Relaxed structures from a DFT study of Ir at the Σ13 (510)[001] symmetric tilt grain boundary in bcc Mo

They can include metastable forms and reference structures, such as a clean host or a free molecule. Learned potentials proposed many of the starting structures, and made any amorphous part.

A periodic cell (1 Ir and 125 Mo atoms), relaxed in r2SCAN with the first 18 atoms held:
126
Lattice="4.7262 8.0329 0 -4.7262 8.0329 0 0 0 26.3832" pbc="T T T"
Mo -3.151 6.823 0
Mo 0 6.823 0
Mo 3.151 6.823 0
Mo -3.151 9.971 0
Mo 0 9.97 0
Mo 3.151 9.97 0
Mo 0 3.778 1.269
Mo -1.575 11.81 1.269
Mo 1.575 11.81 1.269
Mo 0 0.577 1.606
Mo -1.575 8.61 1.606
Mo 1.575 8.61 1.606
Mo 0 0.577 24.777
Mo -1.575 8.61 24.777
Mo 1.575 8.61 24.777
Mo 0 3.778 25.114
Mo -1.575 11.81 25.114
Mo 1.575 11.81 25.114
Mo -1.575 5.63 2.195
Mo 1.576 5.63 2.194
Mo 0 13.663 2.193
Mo -3.151 10.495 2.982
Mo 0 10.493 2.978
Mo 3.15 10.494 2.978
Mo -3.151 7.41 3.458
Mo 0 7.41 3.457
Mo 3.151 7.411 3.457
Mo 0 4.348 4.173
Mo -1.576 12.382 4.173
Mo 1.575 12.382 4.172
Mo 0.001 1.229 4.741
Mo -1.576 9.261 4.742
Mo 1.575 9.262 4.742
Mo -1.576 6.184 5.328
Mo 1.575 6.185 5.331
Mo 0 14.218 5.327
Mo -1.576 3.089 5.994
Mo 1.574 3.089 6.006
Mo -0.001 11.122 5.994
Mo -3.152 8.034 6.598
Mo -0.002 8.037 6.598
Mo 3.15 8.037 6.598
Mo 0 4.951 7.207
Mo -1.578 12.984 7.207
Mo 1.574 12.979 7.202
Mo -0.001 1.856 7.866
Mo -1.578 9.889 7.867
Mo 1.573 9.889 7.866
Mo -1.585 6.818 8.436
Mo 0.007 14.851 8.435
Mo 1.574 6.813 8.453
Mo -1.572 3.689 9.035
Mo 1.573 3.687 9.04
Mo -0.008 11.722 9.034
Mo -3.154 8.662 9.744
Mo 0.001 8.656 9.74
Mo 3.144 8.656 9.74
Mo -3.154 5.568 10.223
Mo -0.02 5.596 10.209
Mo 3.164 5.598 10.208
Mo -0.006 2.381 11.028
Mo -1.577 10.41 11.026
Mo 1.57 10.444 11.009
Mo -1.578 7.446 11.585
Mo 1.576 7.441 11.575
Mo 0.004 15.48 11.584
Ir 1.574 4.299 11.838
Mo -1.552 4.261 11.93
Mo -0.042 12.296 11.928
Mo -3.15 9.233 13.139
Mo -3.149 6.085 13.193
Mo -0.008 6.103 13.197
Mo 3.162 6.106 13.197
Mo 0.006 9.236 13.16
Mo 3.146 9.238 13.159
Mo 1.581 4.213 14.388
Mo -1.59 4.251 14.468
Mo 0.033 12.283 14.465
Mo 1.579 7.439 14.789
Mo -1.581 7.464 14.796
Mo 0.014 15.498 14.796
Mo 0.009 2.415 15.384
Mo -1.574 10.45 15.384
Mo 1.581 10.422 15.388
Mo 3.141 5.549 16.148
Mo 0.018 5.55 16.15
Mo -3.146 5.574 16.173
Mo 0.004 8.644 16.643
Mo 3.154 8.644 16.644
Mo -3.147 8.651 16.648
Mo -1.572 3.679 17.363
Mo 1.579 3.678 17.351
Mo 0.004 11.712 17.362
Mo -1.571 6.804 17.931
Mo 1.579 6.8 17.925
Mo 0.002 14.836 17.93
Mo 0.003 1.846 18.522
Mo -1.572 9.879 18.521
Mo 1.578 9.879 18.523
Mo 0.003 4.944 19.176
Mo -1.573 12.977 19.175
Mo 1.578 12.977 19.18
Mo -3.148 8.028 19.784
Mo 0.003 8.028 19.783
Mo 3.154 8.028 19.783
Mo -1.572 3.081 20.392
Mo 1.579 3.08 20.39
Mo 0.003 11.114 20.392
Mo -1.571 6.178 21.05
Mo 1.579 6.176 21.05
Mo 0.003 14.21 21.05
Mo 0.002 1.219 21.642
Mo -1.573 9.253 21.642
Mo 1.578 9.252 21.641
Mo 0.002 4.344 22.21
Mo -1.573 12.377 22.21
Mo 1.577 12.377 22.21
Mo -3.149 7.409 22.927
Mo 0.002 7.408 22.926
Mo 3.152 7.408 22.927
Mo -3.149 10.492 23.406
Mo 0.002 10.491 23.405
Mo 3.153 10.491 23.405
Mo -1.575 5.63 24.188
Mo 1.576 5.63 24.188
Mo 0 13.663 24.189

A periodic cell (1 Ir and 126 Mo atoms), relaxed in r2SCAN with the first 18 atoms held:
127
Lattice="4.7262 8.0329 0 -4.7262 8.0329 0 0 0 26.3832" pbc="T T T"
Mo -3.151 6.823 0
Mo 0 6.823 0
Mo 3.151 6.823 0
Mo -3.151 9.971 0
Mo 0 9.97 0
Mo 3.151 9.97 0
Mo 0 3.778 1.269
Mo -1.575 11.81 1.269
Mo 1.575 11.81 1.269
Mo 0 0.577 1.606
Mo -1.575 8.61 1.606
Mo 1.575 8.61 1.606
Mo 0 0.577 24.777
Mo -1.575 8.61 24.777
Mo 1.575 8.61 24.777
Mo 0 3.778 25.114
Mo -1.575 11.81 25.114
Mo 1.575 11.81 25.114
Mo -1.576 5.632 2.171
Mo 1.574 5.633 2.171
Mo -0.001 13.663 2.174
Mo -3.151 10.491 2.959
Mo 0 10.492 2.964
Mo 3.151 10.492 2.96
Mo -3.15 7.408 3.43
Mo 0 7.409 3.431
Mo 3.149 7.408 3.431
Mo -0.001 4.351 4.145
Mo -1.576 12.381 4.143
Mo 1.575 12.381 4.143
Mo 0 1.221 4.704
Mo -1.575 9.258 4.713
Mo 1.574 9.258 4.714
Mo -1.576 6.185 5.295
Mo 1.575 6.184 5.295
Mo 0 14.216 5.298
Mo -1.578 3.089 5.947
Mo 1.577 3.089 5.946
Mo -0.001 11.124 5.959
Mo -3.148 8.037 6.554
Mo -0.001 8.038 6.558
Mo 3.147 8.037 6.555
Mo -0.001 4.96 7.162
Mo -1.575 12.988 7.155
Mo 1.573 12.987 7.155
Mo -0.002 1.846 7.769
Mo -1.575 9.886 7.814
Mo 1.571 9.887 7.814
Mo -1.575 6.818 8.402
Mo 1.572 6.818 8.402
Mo -0.001 14.844 8.399
Mo -1.582 3.698 8.946
Mo 1.578 3.698 8.945
Mo -0.002 11.723 8.982
Mo -0.002 8.649 9.701
Mo -3.14 8.657 9.679
Mo 3.137 8.657 9.681
Mo -3.175 5.603 10.156
Mo -0.003 5.585 10.184
Mo 3.171 5.603 10.155
Mo -0.003 2.39 10.74
Mo -1.566 10.431 10.932
Mo 1.559 10.432 10.932
Mo -1.565 7.441 11.568
Mo 1.565 7.442 11.568
Mo 0 15.489 11.553
Mo -1.704 4.338 11.804
Mo 1.696 4.34 11.801
Mo -0.006 12.278 11.909
Ir -0.003 3.082 13.191
Mo -3.172 6.083 13.191
Mo 0 6.051 13.191
Mo 3.173 6.081 13.191
Mo -3.078 9.153 13.2
Mo 3.072 9.153 13.202
Mo -0.003 9.251 13.187
Mo 0.005 12.277 14.472
Mo -1.697 4.341 14.58
Mo 1.702 4.338 14.576
Mo -1.563 7.441 14.816
Mo 1.567 7.439 14.816
Mo 0.002 15.489 14.829
Mo -1.56 10.431 15.448
Mo 1.566 10.43 15.449
Mo 0.002 2.39 15.641
Mo -3.171 5.601 16.227
Mo 0.002 5.584 16.198
Mo 3.175 5.601 16.226
Mo 0.001 8.647 16.681
Mo -3.136 8.656 16.703
Mo 3.14 8.655 16.703
Mo -1.578 3.697 17.438
Mo 1.581 3.697 17.436
Mo 0.001 11.722 17.401
Mo -1.572 6.819 17.981
Mo 1.575 6.818 17.98
Mo 0.002 14.844 17.983
Mo 0.001 1.846 18.612
Mo -1.572 9.886 18.567
Mo 1.574 9.887 18.568
Mo 0.001 4.96 19.22
Mo -1.573 12.987 19.227
Mo 1.575 12.987 19.226
Mo -3.146 8.037 19.828
Mo 0.002 8.038 19.825
Mo 3.149 8.037 19.828
Mo -1.576 3.088 20.436
Mo 1.58 3.089 20.436
Mo 0.002 11.124 20.425
Mo -1.574 6.184 21.088
Mo 1.578 6.184 21.088
Mo 0.002 14.214 21.084
Mo 0.002 1.219 21.678
Mo -1.573 9.257 21.668
Mo 1.575 9.257 21.668
Mo 0.001 4.35 22.237
Mo -1.574 12.38 22.24
Mo 1.577 12.381 22.24
Mo -3.148 7.409 22.953
Mo 0.002 7.41 22.952
Mo 3.151 7.409 22.953
Mo -3.149 10.492 23.424
Mo 0.001 10.492 23.419
Mo 3.152 10.492 23.423
Mo -1.574 5.632 24.211
Mo 1.575 5.633 24.213
Mo 0.001 13.664 24.209

A periodic cell (1 Ir and 125 Mo atoms), relaxed in r2SCAN with the first 18 atoms held:
126
Lattice="4.7262 8.0329 0 -4.7262 8.0329 0 0 0 26.3832" pbc="T T T"
Mo -3.151 6.823 0
Mo 0 6.823 0
Mo 3.151 6.823 0
Mo -3.151 9.971 0
Mo 0 9.97 0
Mo 3.151 9.97 0
Mo 0 3.778 1.269
Mo -1.575 11.81 1.269
Mo 1.575 11.81 1.269
Mo 0 0.577 1.606
Mo -1.575 8.61 1.606
Mo 1.575 8.61 1.606
Mo 0 0.577 24.777
Mo -1.575 8.61 24.777
Mo 1.575 8.61 24.777
Mo 0 3.778 25.114
Mo -1.575 11.81 25.114
Mo 1.575 11.81 25.114
Mo -1.576 5.63 2.193
Mo 1.575 5.63 2.193
Mo -0.001 13.661 2.196
Mo -3.152 10.494 2.979
Mo -0.001 10.492 2.977
Mo 3.15 10.494 2.979
Mo -3.151 7.408 3.452
Mo 0 7.407 3.457
Mo 3.151 7.409 3.452
Mo 0 4.344 4.175
Mo -1.575 12.378 4.173
Mo 1.576 12.378 4.174
Mo -0.001 1.226 4.748
Mo -1.576 9.256 4.74
Mo 1.575 9.256 4.739
Mo -1.575 6.177 5.331
Mo 1.575 6.177 5.331
Mo 0 14.212 5.332
Mo -1.577 3.083 6.001
Mo 1.574 3.084 6.001
Mo -0.002 11.115 5.997
Mo -3.152 8.025 6.582
Mo -0.001 8.034 6.594
Mo 3.15 8.025 6.582
Mo -0.001 4.946 7.209
Mo -1.576 12.977 7.203
Mo 1.574 12.978 7.202
Mo -0.002 1.852 7.869
Mo -1.577 9.883 7.86
Mo 1.573 9.884 7.86
Mo -1.574 6.804 8.439
Mo 1.571 6.804 8.439
Mo -0.001 14.837 8.449
Mo -1.57 3.682 9.045
Mo 1.566 3.683 9.045
Mo -0.002 11.716 9.034
Mo -3.134 8.63 9.672
Mo 3.13 8.629 9.671
Mo -0.002 8.668 9.736
Mo -3.154 5.57 10.225
Mo -0.003 5.616 10.195
Mo 3.146 5.57 10.225
Mo -1.618 10.42 10.999
Mo 1.608 10.42 10.998
Ir -0.006 2.17 11.154
Mo -1.583 7.47 11.579
Mo 1.585 7.47 11.578
Mo 0.002 15.535 11.578
Mo -1.519 4.231 11.883
Mo 1.502 4.229 11.885
Mo -0.009 12.281 11.922
Mo -3.151 6.125 13.18
Mo 0.004 6.114 13.176
Mo 3.158 6.128 13.179
Mo 0.003 9.255 13.213
Mo -3.162 9.305 13.31
Mo 3.168 9.309 13.313
Mo -1.591 4.286 14.409
Mo 1.616 4.286 14.408
Mo 0.012 12.32 14.449
Mo -1.565 7.467 14.8
Mo 1.579 7.467 14.8
Mo 0.007 15.513 14.803
Mo 0.009 2.447 15.394
Mo -1.566 10.459 15.387
Mo 1.584 10.459 15.389
Mo 0.007 5.579 16.148
Mo -3.142 5.589 16.161
Mo 3.156 5.589 16.16
Mo -3.144 8.67 16.649
Mo 0.006 8.667 16.645
Mo 3.157 8.67 16.649
Mo 1.581 3.7 17.35
Mo -1.569 3.699 17.35
Mo 0.006 11.732 17.359
Mo -1.569 6.819 17.929
Mo 1.579 6.818 17.929
Mo 0.005 14.855 17.931
Mo 0.005 1.863 18.526
Mo -1.571 9.894 18.522
Mo 1.58 9.894 18.522
Mo 0.005 4.958 19.175
Mo -1.571 12.99 19.177
Mo 1.58 12.99 19.177
Mo -3.146 8.041 19.787
Mo 0.005 8.041 19.784
Mo 3.155 8.041 19.787
Mo -1.57 3.093 20.39
Mo 1.58 3.093 20.39
Mo 0.005 11.125 20.392
Mo -1.571 6.188 21.051
Mo 1.579 6.188 21.051
Mo 0.004 14.221 21.051
Mo 0.004 1.228 21.642
Mo -1.572 9.262 21.641
Mo 1.579 9.262 21.641
Mo 0.004 4.351 22.21
Mo -1.572 12.385 22.209
Mo 1.579 12.385 22.21
Mo -3.148 7.413 22.928
Mo 0.003 7.413 22.926
Mo 3.154 7.413 22.928
Mo -3.148 10.496 23.406
Mo 0.002 10.496 23.406
Mo 3.153 10.496 23.405
Mo -1.574 5.631 24.189
Mo 1.577 5.631 24.189
Mo 0.002 13.665 24.189

A periodic cell (1 Ir and 125 Mo atoms), relaxed in r2SCAN with the first 18 atoms held:
126
Lattice="4.7262 8.0329 0 -4.7262 8.0329 0 0 0 26.3832" pbc="T T T"
Mo -3.151 6.823 0
Mo 0 6.823 0
Mo 3.151 6.823 0
Mo -3.151 9.971 0
Mo 0 9.97 0
Mo 3.151 9.97 0
Mo 0 3.778 1.269
Mo -1.575 11.81 1.269
Mo 1.575 11.81 1.269
Mo 0 0.577 1.606
Mo -1.575 8.61 1.606
Mo 1.575 8.61 1.606
Mo 0 0.577 24.777
Mo -1.575 8.61 24.777
Mo 1.575 8.61 24.777
Mo 0 3.778 25.114
Mo -1.575 11.81 25.114
Mo 1.575 11.81 25.114
Mo -1.575 5.63 2.196
Mo 1.575 5.63 2.196
Mo 0 13.663 2.195
Mo -3.152 10.493 2.979
Mo 0 10.492 2.978
Mo 3.151 10.493 2.979
Mo -3.15 7.408 3.459
Mo 0 7.408 3.457
Mo 3.151 7.408 3.458
Mo 0 4.346 4.18
Mo -1.576 12.379 4.173
Mo 1.575 12.379 4.173
Mo 0 1.223 4.742
Mo -1.576 9.256 4.743
Mo 1.576 9.256 4.744
Mo -1.576 6.18 5.335
Mo 1.574 6.18 5.334
Mo -0.001 14.214 5.333
Mo -1.576 3.085 5.996
Mo 1.572 3.084 5.996
Mo -0.002 11.119 5.993
Mo -3.151 8.03 6.598
Mo -0.001 8.031 6.601
Mo 3.148 8.03 6.598
Mo -0.002 4.951 7.228
Mo -1.578 12.979 7.206
Mo 1.575 12.979 7.206
Mo -0.003 1.847 7.864
Mo -1.577 9.88 7.863
Mo 1.572 9.881 7.863
Mo -1.576 6.804 8.459
Mo 1.571 6.804 8.459
Mo -0.002 14.834 8.454
Mo -1.579 3.688 9.03
Mo 1.573 3.688 9.03
Mo -0.003 11.718 9.027
Mo -0.003 8.646 9.743
Mo -3.158 8.657 9.726
Mo 3.154 8.658 9.727
Mo -3.151 5.571 10.223
Mo 3.143 5.571 10.223
Mo -0.004 5.58 10.281
Mo -0.005 2.401 10.996
Mo -1.574 10.425 10.993
Mo 1.562 10.426 10.994
Mo -1.602 7.476 11.582
Mo 1.602 7.475 11.579
Mo 0 15.488 11.589
Mo -1.596 4.225 11.921
Mo 1.581 4.224 11.919
Mo -0.009 12.282 11.929
Mo -3.138 6.093 13.192
Ir 0.002 6.098 13.192
Mo 3.141 6.093 13.192
Mo -3.154 9.236 13.191
Mo 0.001 9.178 13.191
Mo 3.157 9.235 13.191
Mo -1.577 4.225 14.466
Mo 1.598 4.225 14.464
Mo 0.012 12.282 14.455
Mo -1.598 7.475 14.804
Mo 1.607 7.476 14.803
Mo 0.005 15.488 14.794
Mo 0.007 2.4 15.388
Mo -1.562 10.426 15.389
Mo 1.576 10.425 15.391
Mo 0.006 5.58 16.103
Mo -3.141 5.57 16.161
Mo 3.153 5.57 16.16
Mo 0.004 8.645 16.64
Mo -3.152 8.656 16.656
Mo 3.161 8.657 16.657
Mo -1.571 3.688 17.354
Mo 1.581 3.688 17.354
Mo 0.005 11.717 17.358
Mo -1.57 6.806 17.925
Mo 1.578 6.806 17.926
Mo 0.004 14.835 17.931
Mo 0.004 1.847 18.52
Mo -1.571 9.881 18.52
Mo 1.578 9.881 18.521
Mo 0.004 4.952 19.155
Mo -1.573 12.979 19.176
Mo 1.58 12.979 19.177
Mo -3.146 8.03 19.785
Mo 0.004 8.032 19.782
Mo 3.154 8.03 19.786
Mo -1.57 3.084 20.388
Mo 1.578 3.084 20.388
Mo 0.004 11.119 20.392
Mo -1.571 6.179 21.049
Mo 1.579 6.18 21.049
Mo 0.004 14.214 21.05
Mo 0.003 1.221 21.641
Mo -1.573 9.255 21.639
Mo 1.579 9.255 21.64
Mo 0.003 4.346 22.203
Mo -1.572 12.379 22.21
Mo 1.578 12.379 22.21
Mo -3.148 7.409 22.925
Mo 0.002 7.409 22.927
Mo 3.153 7.409 22.926
Mo -3.149 10.493 23.404
Mo 0.002 10.493 23.405
Mo 3.154 10.493 23.405
Mo -1.573 5.63 24.187
Mo 1.576 5.63 24.187
Mo 0.001 13.663 24.188

A periodic cell (1 Ir and 126 Mo atoms), relaxed in r2SCAN with the first 18 atoms held:
127
Lattice="4.7262 8.0329 0 -4.7262 8.0329 0 0 0 26.3832" pbc="T T T"
Mo -3.151 6.823 0
Mo 0 6.823 0
Mo 3.151 6.823 0
Mo -3.151 9.971 0
Mo 0 9.97 0
Mo 3.151 9.97 0
Mo 0 3.778 1.269
Mo -1.575 11.81 1.269
Mo 1.575 11.81 1.269
Mo 0 0.577 1.606
Mo -1.575 8.61 1.606
Mo 1.575 8.61 1.606
Mo 0 0.577 24.777
Mo -1.575 8.61 24.777
Mo 1.575 8.61 24.777
Mo 0 3.778 25.114
Mo -1.575 11.81 25.114
Mo 1.575 11.81 25.114
Mo -1.575 5.632 2.164
Mo 1.574 5.631 2.165
Mo 0 13.664 2.168
Mo -3.15 10.49 2.955
Mo -0.001 10.492 2.956
Mo 3.15 10.491 2.955
Mo -3.15 7.406 3.423
Mo 0 7.408 3.424
Mo 3.15 7.407 3.424
Mo 0 4.352 4.14
Mo -1.575 12.384 4.139
Mo 1.574 12.383 4.14
Mo 0 1.218 4.69
Mo -1.576 9.255 4.701
Mo 1.574 9.255 4.701
Mo -1.577 6.183 5.284
Mo 1.575 6.183 5.285
Mo -0.001 14.214 5.293
Mo -1.58 3.091 5.936
Mo 1.576 3.091 5.936
Mo -0.002 11.123 5.945
Mo -3.15 8.032 6.54
Mo -0.001 8.03 6.543
Mo 3.148 8.032 6.54
Mo -0.003 4.953 7.154
Mo -1.575 12.99 7.162
Mo 1.569 12.99 7.162
Mo -0.003 1.843 7.733
Mo -1.575 9.887 7.775
Mo 1.569 9.887 7.775
Mo -1.581 6.806 8.385
Mo 1.575 6.807 8.386
Mo -0.003 14.843 8.405
Mo -1.588 3.709 8.942
Mo 1.581 3.709 8.941
Mo -0.003 11.735 8.971
Mo -0.003 8.644 9.648
Mo -3.141 8.658 9.637
Mo 3.135 8.658 9.64
Mo -3.172 5.593 10.189
Mo -0.005 5.581 10.178
Mo 3.163 5.594 10.188
Mo -0.005 2.444 10.664
Mo -1.548 10.454 10.852
Mo 1.536 10.455 10.853
Mo -1.556 7.421 11.504
Mo 1.552 7.422 11.505
Mo -0.003 15.565 11.547
Mo -1.601 4.253 11.895
Mo 1.582 4.253 11.893
Mo -0.011 12.305 11.931
Ir -0.003 2.358 13.193
Mo -0.001 6.106 13.192
Mo -3.151 6.154 13.193
Mo 3.15 6.152 13.193
Mo 2.515 9.349 13.191
Mo -2.518 9.352 13.19
Mo -0.002 9.353 13.194
Mo -1.586 4.254 14.493
Mo 1.596 4.251 14.49
Mo 0.007 12.305 14.455
Mo 0.001 15.565 14.837
Mo -1.553 7.422 14.879
Mo 1.555 7.421 14.878
Mo -1.539 10.456 15.532
Mo 1.546 10.454 15.532
Mo 0.003 2.444 15.721
Mo -3.165 5.593 16.195
Mo 0.002 5.582 16.207
Mo 3.169 5.592 16.195
Mo 0.002 8.644 16.736
Mo -3.136 8.657 16.745
Mo 3.14 8.656 16.745
Mo -1.583 3.71 17.444
Mo 1.586 3.71 17.442
Mo 0.002 11.735 17.414
Mo -1.577 6.808 17.999
Mo 1.579 6.808 17.998
Mo 0.001 14.844 17.98
Mo -1.571 9.887 18.608
Mo 1.572 9.887 18.609
Mo 0.001 1.843 18.651
Mo 0.001 4.953 19.23
Mo -1.571 12.99 19.221
Mo 1.573 12.99 19.222
Mo -3.147 8.032 19.843
Mo 0.002 8.031 19.841
Mo 3.151 8.031 19.843
Mo -1.576 3.091 20.448
Mo 1.579 3.091 20.447
Mo 0.002 11.124 20.439
Mo -1.574 6.182 21.1
Mo 1.578 6.182 21.1
Mo 0.002 14.214 21.092
Mo 0.002 1.217 21.694
Mo -1.574 9.254 21.682
Mo 1.576 9.254 21.682
Mo 0.002 4.352 22.244
Mo -1.573 12.384 22.244
Mo 1.577 12.383 22.244
Mo -3.149 7.406 22.961
Mo 0.001 7.408 22.961
Mo 3.151 7.408 22.959
Mo -3.148 10.491 23.428
Mo 0.002 10.492 23.427
Mo 3.152 10.491 23.428
Mo -1.574 5.632 24.22
Mo 1.576 5.631 24.219
Mo 0.001 13.664 24.216

A periodic cell (1 Ir and 125 Mo atoms), relaxed in r2SCAN with the first 18 atoms held:
126
Lattice="4.7262 8.0329 0 -4.7262 8.0329 0 0 0 26.3832" pbc="T T T"
Mo -3.151 6.823 0
Mo 0 6.823 0
Mo 3.151 6.823 0
Mo -3.151 9.971 0
Mo 0 9.97 0
Mo 3.151 9.97 0
Mo 0 3.778 1.269
Mo -1.575 11.81 1.269
Mo 1.575 11.81 1.269
Mo 0 0.577 1.606
Mo -1.575 8.61 1.606
Mo 1.575 8.61 1.606
Mo 0 0.577 24.777
Mo -1.575 8.61 24.777
Mo 1.575 8.61 24.777
Mo 0 3.778 25.114
Mo -1.575 11.81 25.114
Mo 1.575 11.81 25.114
Mo -1.575 5.629 2.194
Mo 1.574 5.63 2.194
Mo -0.001 13.664 2.194
Mo -3.155 10.496 2.98
Mo -0.001 10.495 2.978
Mo 3.152 10.497 2.98
Mo -3.15 7.41 3.453
Mo 0 7.41 3.455
Mo 3.15 7.41 3.453
Mo -0.002 4.351 4.196
Mo -1.579 12.38 4.174
Mo 1.576 12.379 4.174
Mo -0.002 1.227 4.746
Mo -1.578 9.26 4.739
Mo 1.575 9.259 4.739
Mo -1.575 6.182 5.33
Mo 1.573 6.183 5.33
Mo -0.001 14.213 5.333
Mo -1.576 3.094 6.007
Mo 1.57 3.095 6.008
Mo -0.003 11.12 5.996
Mo -3.161 8.041 6.584
Mo -0.002 8.032 6.597
Mo 3.156 8.04 6.584
Mo -1.579 12.983 7.207
Mo 1.574 12.983 7.207
Mo -0.003 4.966 7.266
Mo -0.004 1.854 7.877
Mo -1.577 9.883 7.858
Mo 1.568 9.882 7.857
Mo -1.613 6.831 8.413
Mo 1.604 6.83 8.415
Mo -0.004 14.831 8.452
Mo -1.575 3.68 9.049
Mo -0.004 11.709 9.028
Mo 1.566 3.679 9.05
Mo -3.151 8.637 9.72
Mo -0.004 8.624 9.728
Mo 3.144 8.637 9.719
Mo -3.131 5.578 10.211
Mo 3.12 5.577 10.212
Ir -0.007 5.727 10.23
Mo -0.007 2.319 11.01
Mo -1.576 10.413 10.995
Mo 1.563 10.412 10.995
Mo -1.603 7.493 11.619
Mo 1.6 7.49 11.617
Mo -0.001 15.466 11.585
Mo -1.559 4.193 11.877
Mo 1.541 4.19 11.876
Mo -0.01 12.257 11.912
Mo 0.001 6.063 13.124
Mo -3.144 6.067 13.174
Mo 3.147 6.068 13.174
Mo 0.001 9.216 13.221
Mo -3.161 9.228 13.253
Mo 3.161 9.227 13.253
Mo -1.57 4.229 14.411
Mo 1.591 4.229 14.409
Mo 0.011 12.27 14.445
Mo -1.566 7.422 14.789
Mo 1.577 7.422 14.789
Mo 0.006 15.461 14.796
Mo 0.007 2.386 15.372
Mo -1.568 10.417 15.384
Mo 1.582 10.417 15.384
Mo 0.006 5.55 16.133
Mo -3.141 5.549 16.152
Mo 3.153 5.549 16.151
Mo -3.146 8.634 16.64
Mo 0.005 8.635 16.636
Mo 3.155 8.634 16.64
Mo -1.57 3.668 17.345
Mo 1.58 3.668 17.346
Mo 0.005 11.702 17.354
Mo -1.57 6.79 17.922
Mo 1.578 6.79 17.922
Mo 0.004 14.823 17.923
Mo 0.003 1.834 18.514
Mo -1.572 9.867 18.516
Mo 1.579 9.867 18.517
Mo 0.003 4.933 19.165
Mo -1.573 12.966 19.171
Mo 1.579 12.966 19.171
Mo -3.147 8.018 19.78
Mo 0.004 8.018 19.778
Mo 3.154 8.018 19.78
Mo -1.571 3.073 20.386
Mo 1.579 3.072 20.385
Mo 0.004 11.105 20.387
Mo -1.571 6.17 21.046
Mo 1.579 6.17 21.046
Mo 0.004 14.203 21.047
Mo 0.003 1.214 21.637
Mo -1.573 9.246 21.638
Mo 1.578 9.247 21.638
Mo 0.003 4.338 22.205
Mo -1.573 12.371 22.206
Mo 1.578 12.371 22.207
Mo -3.148 7.404 22.924
Mo 0.002 7.404 22.924
Mo 3.153 7.404 22.924
Mo -3.149 10.488 23.404
Mo 0.002 10.488 23.404
Mo 3.153 10.488 23.404
Mo -1.574 5.627 24.184
Mo 1.577 5.627 24.184
Mo 0.001 13.661 24.184

A periodic cell (1 Ir and 125 Mo atoms), relaxed in r2SCAN with the first 18 atoms held:
126
Lattice="4.7262 8.0329 0 -4.7262 8.0329 0 0 0 26.3832" pbc="T T T"
Mo -3.151 6.823 0
Mo 0 6.823 0
Mo 3.151 6.823 0
Mo -3.151 9.971 0
Mo 0 9.97 0
Mo 3.151 9.97 0
Mo 0 3.778 1.269
Mo -1.575 11.81 1.269
Mo 1.575 11.81 1.269
Mo 0 0.577 1.606
Mo -1.575 8.61 1.606
Mo 1.575 8.61 1.606
Mo 0 0.577 24.777
Mo -1.575 8.61 24.777
Mo 1.575 8.61 24.777
Mo 0 3.778 25.114
Mo -1.575 11.81 25.114
Mo 1.575 11.81 25.114
Mo -1.575 5.63 2.191
Mo 1.575 5.63 2.191
Mo 0 13.662 2.192
Mo -3.151 10.492 2.975
Mo 0 10.491 2.976
Mo 3.151 10.492 2.976
Mo -3.151 7.408 3.453
Mo 0 7.408 3.454
Mo 3.151 7.408 3.454
Mo 0 4.346 4.17
Mo -1.576 12.379 4.17
Mo 1.575 12.379 4.17
Mo -0.001 1.223 4.738
Mo -1.576 9.255 4.738
Mo 1.575 9.256 4.74
Mo -1.576 6.18 5.329
Mo 1.574 6.181 5.329
Mo -0.002 14.213 5.33
Mo -1.578 3.084 5.989
Mo 1.573 3.085 5.987
Mo -0.002 11.117 5.988
Mo -3.153 8.03 6.592
Mo -0.001 8.03 6.594
Mo 3.148 8.031 6.594
Mo -0.001 4.947 7.201
Mo -1.579 12.98 7.201
Mo 1.573 12.979 7.202
Mo -0.006 1.855 7.854
Mo -1.575 9.888 7.855
Mo 1.572 9.883 7.862
Mo -1.577 6.809 8.45
Mo 1.572 6.807 8.452
Mo -0.005 14.841 8.45
Mo -1.585 3.691 9.017
Mo 1.571 3.683 9.024
Mo 0.002 11.724 9.016
Mo -3.154 8.644 9.7
Mo -0.001 8.656 9.733
Mo 3.146 8.656 9.734
Mo -3.155 5.576 10.218
Mo -0.001 5.56 10.217
Mo 3.142 5.56 10.216
Mo 0.001 2.388 10.984
Mo -1.59 10.42 10.986
Mo 1.569 10.44 10.989
Mo -1.58 7.472 11.58
Mo 1.576 7.46 11.59
Mo 0.004 15.506 11.581
Mo 1.566 4.247 11.94
Mo -1.581 4.257 11.926
Mo -0.013 12.288 11.923
Mo -3.149 6.141 13.193
Mo 0.001 6.11 13.193
Mo 3.155 6.109 13.192
Mo -0.073 9.268 13.189
Mo 3.224 9.266 13.193
Ir -3.14 9.542 13.19
Mo 1.587 4.247 14.446
Mo -1.559 4.255 14.461
Mo 0.007 12.287 14.46
Mo -1.575 7.472 14.803
Mo 1.582 7.46 14.794
Mo 0.009 15.505 14.804
Mo 0.017 2.387 15.398
Mo -1.576 10.418 15.397
Mo 1.583 10.44 15.394
Mo -3.144 5.575 16.166
Mo 0.01 5.559 16.168
Mo 3.154 5.559 16.167
Mo -3.146 8.642 16.683
Mo 0.007 8.654 16.65
Mo 3.154 8.655 16.65
Mo -1.576 3.691 17.368
Mo 1.58 3.682 17.361
Mo 0.011 11.723 17.369
Mo -1.569 6.809 17.935
Mo 1.58 6.807 17.933
Mo 0.003 14.842 17.935
Mo 0.001 1.855 18.529
Mo -1.568 9.888 18.529
Mo 1.58 9.883 18.522
Mo 0.005 4.947 19.182
Mo -1.573 12.979 19.181
Mo 1.579 12.979 19.181
Mo -3.147 8.029 19.792
Mo 0.005 8.03 19.79
Mo 3.154 8.031 19.79
Mo -1.571 3.083 20.396
Mo 1.58 3.085 20.398
Mo 0.005 11.117 20.396
Mo -1.571 6.179 21.055
Mo 1.58 6.18 21.055
Mo 0.004 14.212 21.055
Mo 0.003 1.221 21.645
Mo -1.572 9.254 21.645
Mo 1.579 9.254 21.643
Mo 0.004 4.347 22.213
Mo -1.572 12.379 22.213
Mo 1.579 12.379 22.212
Mo -3.148 7.409 22.931
Mo 0.002 7.409 22.93
Mo 3.153 7.409 22.93
Mo -3.148 10.492 23.408
Mo 0.003 10.491 23.407
Mo 3.154 10.492 23.407
Mo -1.574 5.63 24.192
Mo 1.577 5.63 24.193
Mo 0.002 13.663 24.192
